Calculated properties

At the r²SCAN level, In2S2Se [Cc] (remark: doubtful: two programs disagree under PBEsol) shows a density of 4.389 g/cm³.